Task: estimate the LDA result for Zn5Au (F-43m, No. 216) (remark: doubtful).
Answer: 589 nm extinction coefficient 5.980

Q: What does PBEsol give for HgBaKSb (F-43m, No. 216) (remark: doubtful)?
A: The 589 nm extinction coefficient is 3.859.

Task: estimate the HSE06 result for MoW3O12 (I4mm, No. 107) (uniaxial strain ε = -1.2% along [100]) (remark: doubtful).
Answer: 589 nm extinction coefficient 0.022

Q: What does PBEsol give for Ga5In3As7Sb (Pm, No. 6) (remark: doubtful)?
A: The 589 nm extinction coefficient is 1.503.

Task: estimate the PBEsol result for CuAg3S2 (I41/a, No. 88) (+0.8% equibiaxial strain in (001)) (remark: doubtful).
Answer: 589 nm extinction coefficient 1.335

Q: What does PBEsol give for SnSi5C2 (Pmm2, No. 25) (strained +5.4% in shear between [010] and [100]) (remark: doubtful)?
A: The 589 nm extinction coefficient is 4.413.

Q: What does r2SCAN give for Pb4SSe2Te (Cmme) (remark: doubtful)?
A: The 589 nm extinction coefficient is 1.812.

Task: estimate the LAK result for Al2Sr4Ge2AsP (Pm, No. 6) (remark: doubtful).
Answer: 589 nm extinction coefficient 1.064

Q: What does evGW0@PBEsol give for CdPb3Se4 (Amm2, No. 38) (3 GPa) (remark: doubtful)?
A: The 589 nm extinction coefficient is 1.626.

Task: estimate the r2SCAN result for YFeGa (P4/nmm) (+2% biaxial strain in the (110) plane) (remark: doubtful: two programs disagree under PBEsol).
Answer: 589 nm extinction coefficient 2.608

Task: estimate the HSE06 result for Hg3BeS4 (P-43m, No. 215) (0.5 GPa) (remark: doubtful: the k-mesh, or the interpolation on it, may be too coarse).
Answer: 589 nm extinction coefficient 0.182

Q: What does r2SCAN give for V4AlGa (Cmmm) (remark: doubtful: two programs disagree under PBEsol)?
A: The 589 nm extinction coefficient is 2.817.